Simulation summary

* Pt4S6TeSe (space group Cm, No. 8): HSE03 calculated bandgap energy 0.42 eV